| Crystal | Symmetry | Theory | Theoretical least direct gap by G0W0 with spin-orbit coupling [eV] | Theoretical excess of the least direct gap over the band gap by G0W0 with spin-orbit coupling [eV] |
|---|---|---|---|---|
| Ba3O(CO4) | I4/mcm | G0W0 from r2SCAN (with r2SCAN's spin-orbit coupling added) | 5.92 | 0.00 |